DFT results

Within r2SCAN+rVV10, the C<sub>4</sub>H<sub>4</sub>BrCsN<sub>2</sub>O<sub>3</sub> (100) surface (space group No. 14) (top layer Br, then CsO, from the bulk band edges) is found to have an electron affinity of 2.57 eV.
The (100) surface of double perovskite Ba2YSbO6 (space group Fm-3m) (ending in O over 2 Ba, from the bulk band edges) was studied in r2SCAN, where its electron affinity equals -0.41 eV.
The (110) surface of HfZrO4 (space group I41md) (ending in 2 O over HfZr, from the bulk band edges) was studied in HSE06, where its electron affinity equals 3.17 eV.
the In<sub>2</sub>GeSe<sub>4</sub> (201) surface (space group No. 12) (top layer Se, then Se and In, from the bulk band edges) was studied in r2SCAN+rVV10, where its electron affinity equals 4.76 eV.
the ordered Cd<sub>0.5</sub>Zn<sub>0.5</sub>Te<sub>0.5</sub>Se<sub>0.5</sub> (20-1) surface (space group No. 9) (top layer ZnTe, then CdSe, from the bulk band edges) was studied in HSE06, where its electron affinity equals 4.09 eV.
the Sc<sub>2</sub>GeS<sub>4</sub> (001) surface (space group No. 62) (top layer S, then Ge, from the bulk band edges) was studied in HSE06, where its electron affinity equals 4.23 eV.
Within r2SCAN+U+rVV10, the (101) surface of Cs3CoCl5 (space group I4/mcm) (ending in half a plane of Cl over Cl and Cs, from the bulk band edges) is found to have an electron affinity of 3.21 eV.
Within r2SCAN, the CaMgGe (100) surface (space group No. 62) (top layer Ca, then Mg, from the bulk band edges) is found to have an electron affinity of 1.85 eV.
Within HSE06, the ordered AgGaSe<sub>1.5</sub>S<sub>0.5</sub> (110) surface (space group No. 5) (top layer S, then Ga, from the bulk band edges) is found to have an electron affinity of 4.65 eV.
Within r2SCAN, the BiZn<sub>2</sub>VO<sub>6</sub> (001) surface (space group No. 2) (top layer O (out of VO<sub>2</sub>), then VO (out of VO<sub>2</sub>) and O, from the bulk band edges) is found to have an electron affinity of 4.84 eV.
The (001) surface of NaOH (space group P21/m) (ending in H over O, from the bulk band edges) was studied in r2SCAN+rVV10, where its electron affinity equals 0.01 eV.
Within HSE06, the cubic perovskite cesium strontium trifluoride (100) surface (top layer CsF, then SrF<sub>2</sub>, from the bulk band edges) is found to have an electron affinity of -0.03 eV.